Computed values

Within r²SCAN+rVV10, polar orthorhombic (Pca21) ZrO2 with Si on 3.12% of the cation sites and Sn on 3.12% of the cation sites (stress-free, one quasi-random Zr30SiSnO64 cell, uniform polarization reversal through the tetragonal structure) (remark: not checked against measurements; the path passes a structure below both polar states) is found to have a switching barrier E_b of 8.0 meV per formula unit. polar orthorhombic (Pca21) HfO2 with Si on 6.25% of the cation sites and Sn on 6.25% of the cation sites (zero external stress, single Hf28Si2Sn2O64 SQS cell, concerted ferroelectric switching via tetragonal geometry) was studied in HSE06 on r²SCAN+rVV10 geometries (remark: not checked against measurements; the polar phase is strongly distorted; the path passes a structure below both polar states; the tetragonal structure is distorted), where its switching barrier E_b equals 23.2 meV per formula unit. Within HSE06 on r²SCAN+rVV10 geometries, polar orthorhombic (Pca21) ZrO2 with Sr on 3.12% of the cation sites and Ta on 6.25% of the cation sites (stress-free, one quasi-random Zr29Ta2SrO64 cell, lowest unconstrained path found for polarization reversal in 32 formula units) (remark: not checked against measurements) is found to have a switching barrier E_b of 29.9 meV per formula unit. polar orthorhombic (Pca21) HfO2 with Ba on 3.12% of the cation sites and Ta on 6.25% of the cation sites (no applied stress, one quasirandom Hf29Ta2BaO64 supercell, single-domain homogeneous reversal, Pbcm-mediated, O crossing from one side of the cation planes to the other) was studied in HSE06 on r²SCAN+rVV10 geometries (remark: not checked against measurements), where its switching barrier E_b equals 174.1 meV per formula unit. Within DFT (LDA), polar orthorhombic (Pca21) HfO2 with Tb on 12.5% of the cation sites and compensating vacancies on 3.12% of the O sites (stress-free, one quasi-random Hf28Tb4O62 cell, uniform polarization reversal with the polar and spacer layers swapping roles) (remark: not checked against measurements) is found to have a switching barrier E_b of 47.8 meV per formula unit, a reaction energy of polarization switching, E_final − E_initial, without dopant rearrangement of 45.9 meV per formula unit and a half the switched polarization along c of 43.3 μC cm⁻². Within DFT-r2SCAN, HfO2:La (Pca2₁, 6.25% cation-site substitution, 1.56% of O sites vacant for charge balance) ((001)-oriented film at -1% biaxial strain, single Hf30La2O63 special quasirandom structure, lowest unconstrained polarization-switching path found for 32 formula units) (remark: not checked against measurements) is found to have a switching barrier E_b of 33.5 meV per formula unit. Within HSE06 on r²SCAN+rVV10 geometries, polar orthorhombic (Pca21) Hf0.5Zr0.5O2 with Sr on 6.25% of the cation sites and compensating vacancies on 3.12% of the O sites ((111) film at 0% biaxial strain, one quasi-random Hf15Zr15Sr2O62 cell, uniform polarization reversal with oxygen crossing the cation planes, through Pbcm) (remark: not checked against measurements) is found to have a switching barrier E_b of 153.6 meV per formula unit. ZrO2 in the polar orthorhombic Pca2_1 structure with S substituted on 3.12% of the anion sites (polarization flipped uniformly in a stress-free Zr32O62S2 cell, Pbcm route with oxygen moving to the other side of the cation planes) was studied in r²SCAN+rVV10 (remark: not checked against measurements), where its switching barrier E_b equals 87.8 meV per formula unit, its reaction energy of polarization switching, E_final − E_initial, without dopant rearrangement equals 0.1 meV per formula unit and its half the switched polarization along c equals 58.3 μC cm⁻². Within HSE06 on r²SCAN+rVV10 geometries, HfO2:Y (Pca2₁, 12.5% cation-site substitution, 3.12% of O sites vacant for charge balance) (film orientation (001), biaxial strain -2%, one Hf28Y4O62 SQS, switching path: uniform, via tetragonal) (remark: not checked against measurements) is found to have a switching barrier E_b of 37.8 meV per formula unit. polar o-phase (Pca21) ZrO2 containing uncompensated O vacancies at a site concentration of 3.12% (biaxially strained (-2%) (111) film, Zr32O62 cell, single-domain polarization reversal passing through the tetragonal phase) was studied in DFT-r2SCAN (remark: not checked against measurements), where its switching barrier E_b equals 41.2 meV per formula unit, its reaction energy of polarization switching, E_final − E_initial, without dopant rearrangement equals -2.3 meV per formula unit and its half the switched polarization along c equals 58.3 μC cm⁻². polar orthorhombic (Pca21) ZrO2 with Mg on 3.12% of the cation sites and Nb on 6.25% of the cation sites (zero external stress, single Zr29Nb2MgO64 SQS cell, concerted ferroelectric switching via tetragonal geometry) was studied in r²SCAN+rVV10 (remark: not checked against measurements), where its switching barrier E_b equals 35.0 meV per formula unit, its reaction energy of polarization switching, E_final − E_initial, without dopant rearrangement equals -0.3 meV per formula unit and its half the switched polarization along c equals 53.4 μC cm⁻². Within DFT (LDA), HfO2:Gd (Pca2₁, 6.25% cation-site substitution, 1.56% of O sites vacant for charge balance) ((111)-oriented film at +3% epitaxial strain, biaxial, one Hf30Gd2O63 special quasirandom structure, uniform switching through the Pbcm phase, oxygen ions passing through the cation planes) (remark: not checked against measurements) is found to have a switching barrier E_b of 178.1 meV per formula unit, a reaction energy of polarization switching, E_final − E_initial, without dopant rearrangement of -5.0 meV per formula unit and a half the switched polarization along c of 72.9 μC cm⁻². Within HSE06 on r²SCAN+rVV10 geometries, Sr/Hf co-substituted wurtzite AlN with cation-site fractions of 8.33% Sr and 8.33% Hf (no applied stress, one quasirandom Al40Sr4Hf4N48 supercell, lowest-energy route found for polarity inversion of 48 f.u., path unconstrained) (remark: not checked against measurements) is found to have a switching barrier E_b of 71.8 meV per formula unit. wurtzite AlN with Mg on 8.33% of the cation sites and Hf on 8.33% of the cation sites ((0001) film at -1% biaxial strain, one quasi-random Al40Mg4Hf4N48 cell, lowest unconstrained path found for polarization reversal in 48 formula units) was studied in DFT (LDA) (remark: not checked against measurements), where its switching barrier E_b equals 90.2 meV per formula unit. w-Al0.67Sc0.33N:(Si,C) with Si substituting 4.17% of cations and C substituting 4.17% of anions (no applied stress, one quasirandom Al30Sc16Si2C2N46 supercell, lowest-energy route found for polarity inversion of 48 f.u., path unconstrained) was studied in HSE06 on r²SCAN+rVV10 geometries (remark: not checked against measurements), where its switching barrier E_b equals 63.1 meV per formula unit. Within DFT-PBEsol, polar orthorhombic (Pca21) ZrO2 with Ba on 3.12% of the cation sites and Nb on 6.25% of the cation sites (all stresses relaxed to zero, one SQS model Zr29Nb2BaO64, homogeneous (not domain-wall) switching with polar and spacer layers swapped) (remark: not checked against measurements; the band's highest image may be no saddle) is found to have a switching barrier E_b of 34.1 meV per formula unit. Within HSE06 on r²SCAN+rVV10 geometries, polar orthorhombic (Pca21) ZrO2 with La on 6.25% of the cation sites and Ta on 6.25% of the cation sites ((001)-oriented film at -2% biaxial strain, single Zr28La2Ta2O64 special quasirandom structure, lowest unconstrained polarization-switching path found for 32 formula units) (remark: not checked against measurements) is found to have a switching barrier E_b of 17.2 meV per formula unit. Within r²SCAN+rVV10, Hf0.5Zr0.5O2:Y (Pca2₁, 12.5% cation-site substitution, 3.12% of O sites vacant for charge balance) ((001)-oriented film at -2% biaxial strain, single Hf14Zr14Y4O62 special quasirandom structure, lowest unconstrained polarization-switching path found for 32 formula units) (remark: not checked against measurements) is found to have a switching barrier E_b of 51.9 meV per formula unit. polar orthorhombic (Pca21) HfO2 with Y on 3.12% of the cation sites and P on 3.12% of the cation sites (stress-free, one quasi-random Hf30YPO64 cell, uniform polarization reversal with oxygen crossing the cation planes, through Pbcm) was studied in DFT (LDA) (remark: not checked against measurements), where its switching barrier E_b equals 168.1 meV per formula unit, its reaction energy of polarization switching, E_final − E_initial, without dopant rearrangement equals 2.9 meV per formula unit and its half the switched polarization along c equals 73.7 μC cm⁻². Within r²SCAN+rVV10, polar orthorhombic (Pca21) ZrO2 with Al on 3.12% of the cation sites and Cl on 1.56% of the anion sites (zero external stress, single Zr31AlO63Cl SQS cell, concerted ferroelectric switching via tetragonal geometry) (remark: not checked against measurements) is found to have a switching barrier E_b of 34.9 meV per formula unit, a reaction energy of polarization switching, E_final − E_initial, without dopant rearrangement of 27.0 meV per formula unit and a half the switched polarization along c of 45.1 μC cm⁻². wurtzite BeO with Zn on 4.17% of the cation sites (stress-free, one quasi-random Be46Zn2O48 cell, uniform polarization reversal through the layered hexagonal structure) was studied in DFT-PBEsol (remark: not checked against measurements), where its switching barrier E_b equals 290.5 meV per formula unit and its reaction energy of polarization switching, E_final − E_initial, without dopant rearrangement equals 0.0 meV per formula unit. HfO2:Ca (Pca2₁, 6.25% cation-site substitution, 3.12% of O sites vacant for charge balance) ((111)-oriented film at 0% epitaxial strain, biaxial, one Hf30Ca2O62 special quasirandom structure, uniform switching through the Pbcm phase, oxygen ions passing through the cation planes) was studied in DFT (LDA) (remark: not checked against measurements), where its switching barrier E_b equals 157.2 meV per formula unit, its reaction energy of polarization switching, E_final − E_initial, without dopant rearrangement equals 0.0 meV per formula unit and its half the switched polarization along c equals 64.4 μC cm⁻². Within DFT-r2SCAN, polar orthorhombic (Pca21) ZrO2 with La on 6.25% of the cation sites and Nb on 6.25% of the cation sites (film orientation (001), biaxial strain +2%, one Zr28La2Nb2O64 SQS, switching path: uniform, polar ↔ spacer layer swap) (remark: not checked against measurements) is found to have a switching barrier E_b of 2.5 meV per formula unit, a reaction energy of polarization switching, E_final − E_initial, without dopant rearrangement of -2.5 meV per formula unit and a half the switched polarization along c of 37.5 μC cm⁻². Within DFT-PBEsol, HfO2:Pr (Pca2₁, 6.25% cation-site substitution, 1.56% of O sites vacant for charge balance) (zero external stress, single Hf30Pr2O63 SQS cell, concerted ferroelectric switching via tetragonal geometry) (remark: not checked against measurements; the tetragonal structure is distorted) is found to have a switching barrier E_b of 53.6 meV per formula unit, a reaction energy of polarization switching, E_final − E_initial, without dopant rearrangement of 34.3 meV per formula unit and a half the switched polarization along c of 48.6 μC cm⁻².